Calculated properties

tetragonal Pb3Zn2Te5 (I-4m2) | HSE06 hybrid DFT | formation energy -0.3 eV per atom
monoclinic La4N2Te3 (C2/c) | rev-vdW-DF2 (remark: doubtful: it includes the strain energy of another functional's geometry) | formation energy -1.7 eV per atom